We ran DFT (r2SCAN) on Na3LiH4Se4 (P2, monoclinic) and found that its theoretical band-gap energy is 3.19 eV.
We ran hybrid DFT (HSE06) on the (101) surface of AuGaSe2 (P4_2/m, tetragonal) (8.8 Å slab) and found that its theoretical band-gap energy is 3.04 eV.
When the (001) surface of YCuS2 (P2_12_12_1, orthorhombic) (18.5 Å slab) is calculated with hybrid DFT (HSE06), the theoretical band-gap energy is 2.11 eV.
We ran DFT (r2SCAN) on the (11-20) surface of InAl3N2As2 (P3m1) (9.1 Å film) and found that its theoretical band-gap energy is 0.46 eV.
When Ni6ZnGe (P4/mmm, tetragonal) is calculated with DFT (r2SCAN), the theoretical band-gap energy is 0.00 eV.
We ran hybrid DFT (HSE06) on W2MoCrC3N (P1, triclinic) and found that its theoretical band-gap energy is 0.00 eV.
When Hf5Nb3In4 (Cm, monoclinic) is calculated with optB86b-vdW, the theoretical band-gap energy is 0.00 eV.
When the (0001) surface of Ti2Pt3Zn2 (R-3m, rhombohedral) (6.6 Å slab) is calculated with r2SCAN+SOC, the theoretical band-gap energy is 0.00 eV.
When the (10-10) surface of CaPtGe (P-62m) (18.2 Å film) is calculated with DFT (r2SCAN), the theoretical band-gap energy is 0.00 eV.
When the (100) surface of Ni2CuIn (I4/mmm) (5.8 Å film) is calculated with MS1, the theoretical band-gap energy is 0.00 eV.
We ran PBEsol+DMFT on the (10-10) surface of La2RuIr3 (P6_3/mmc, hexagonal) (4.7 Å slab) and found that its theoretical band-gap energy is 0.00 eV.
When a (010) slab of Ca2PbSnO6 (ca. 12 Å thick, in the ordered crystal's own setting) is calculated with hybrid DFT (HSE06), the theoretical band-gap energy is 2.22 eV.
When the (110) surface of Rh8Cu (I4/mmm, tetragonal) (11.3 Å slab) is calculated with r2SCAN+SOC, the theoretical band-gap energy is 0.00 eV.
We ran hybrid DFT (HSE06) on Cu2HgSnSe3S (Cm, monoclinic) and found that its theoretical band-gap energy is 0.52 eV.
We ran rev-vdW-DF2 on CoAg (P3m1, trigonal) and found that its theoretical band-gap energy is 0.00 eV.
When the (110) surface of VIrAl2 (Fm-3m, cubic) (4.3 Å slab) is calculated with PBEsol+SOC, the theoretical band-gap energy is 0.00 eV.
When the (110) surface of W2MoGe3Si3 (I4mm, tetragonal) (4.6 Å slab) is calculated with hybrid DFT (HSE06), the theoretical band-gap energy is 0.00 eV.
We ran DFT (r2SCAN) on the (110) surface of NbWMo3 (I4mm) (8.9 Å film) and found that its theoretical band-gap energy is 0.00 eV.
We ran hybrid DFT (HSE06) on BaSr3S4 (P4/mmm) and found that its theoretical band-gap energy is 3.29 eV.
When In3VO4 (Imm2) is calculated with vdW-DF-C09, the theoretical band-gap energy is 1.05 eV.
We ran vdW-DF-cx on a (11-20) slab of Sr2LaTe3 (approximately 9 Å thick, {110} in cubic notation, with barium replacing the outermost strontium) and found that its theoretical band-gap energy is 0.00 eV.
When AuIn2SnBi (P3m1) is calculated with hybrid DFT (HSE06), the theoretical band-gap energy is 0.00 eV.
We ran hybrid DFT (HSE06) on the (010) surface of Sc3FeC4 (Immm) (8.6 Å film) and found that its theoretical band-gap energy is 0.00 eV. In the lab, bulk Sc3FeC4 (Immm) shows a band gap of 0 eV (a metal, no gap).
When the (100) surface of Ga4NAs2Sb (I-42m) (13.8 Å film) is calculated with DFT (PBEsol), the theoretical band-gap energy is 0.00 eV.
We ran DFT (r2SCAN) on the (10-10) surface of LaPdGa (P-62m) (12.4 Å film) and found that its theoretical band-gap energy is 0.00 eV.
When SiSe2 (P-4m2, tetragonal) is calculated with HSE06+D3, the theoretical band-gap energy is 1.94 eV. Experimentally, SiSe2 (phase not stated) has a band gap of 2.4 eV.
When CaFeO2Cl (C2/m, monoclinic) is calculated with HSE03 (remark: not the ground state), the theoretical band-gap energy is 2.59 eV.
When the (010) surface of CoPt5 (Cmmm) (5.8 Å film) is calculated with PBEsol+DMFT, the theoretical band-gap energy is 0.00 eV.
We ran HISS on the (010) surface of Ga3P2As (Cc, monoclinic) (17.5 Å slab) and found that its theoretical band-gap energy is 1.93 eV.
We ran MS-B86bl on the (100) surface of Np (P4/nmm, tetragonal) (6.8 Å slab) and found that its theoretical band-gap energy is 0.00 eV. Experimentally, bulk Np (β, P4/nmm) has a band gap of 0 eV (metallic, no gap).
We ran hybrid DFT (HSE06) on the (11-20) surface of CaPdSeO6 (P312, trigonal) (5.0 Å slab) and found that its theoretical band-gap energy is 2.40 eV.
We ran hybrid DFT (HSE06) on the (010) surface of arsenopyrite-type FeAsTe (9.1 Å slab) and found that its theoretical band-gap energy is 1.15 eV.